{"formula": "NbAgCo4", "sg": "F-43m", "xc": "DFT (LDA)", "volume per atom [Å3/atom]": 11.8}
{"formula": "YRuAl", "sg": "P-6m2", "xc": "r²SCAN+SOC", "volume per atom [Å3/atom]": 19.7}